Computed values

formula  space group  method  mean atomic volume [Å³/atom]
AuPS  Pnma  r2SCAN meta-GGA  23
VTi4Th2Sr2RbO16  P21/c  r2SCAN meta-GGA  13
HfY2N3  Fddd  r2SCAN meta-GGA  13
SrH2F4  Fddd  r2SCAN meta-GGA  12